{"compound": "hexagonal intermetallic HfCu2Al", "space_group": "No. 194", "method": "PBEsol", "minimum optical phonon frequency ω_min at the Γ point (imaginary modes negative) [1/cm]": 99.98, "phonon-limited basal-plane resistivity at 300 K [uOhm cm]": 22.49, "c-axis electron-phonon resistivity at 300 K [uOhm cm]": 19.77, "total EPC strength λ": 0.242, "300 K electron mean free path [nm]": 9.071}
{"compound": "B2 ScRu", "method": "LDA", "density of electronic states g(E) within roughly 0.4 eV on either side of the Fermi level [states/eV per atom]": 0.858}